Simulation summary

According to LDA on r²SCAN+rVV10 geometries, a free-standing ZrO₂ slab (parent phase: monoclinic P21/c, orientation: (001), cation layers: 6) (2×1 cell, bare, 1 Nb on Zr sites and 1 N on O sites per 54 Å² cell, dopants in the outermost cation layer) (remark: not checked against measurements) has a Nb dopant solution energy vs. monoclinic NbON taken in and monoclinic ZrO₂ expelled of -0.081 eV per Nb and a ΔE_vac(doped) − ΔE_vac(undoped) with ΔE_vac taken as dopant-side face minus far face of -0.27 eV.